| crystal | space group | theory | bulk modulus [GPa] | lab value |
|---|---|---|---|---|
| tetragonal MgAg₂SiTe₄ | I4̄2m, No. 121 | r²SCAN | 44 | - |
| orthorhombic FeGdO₃ | Pnma, No. 62 | r²SCAN | 190 | bulk modulus 182 GPa (FeGdO3-type perovskite, isothermal, from high-pressure compression) |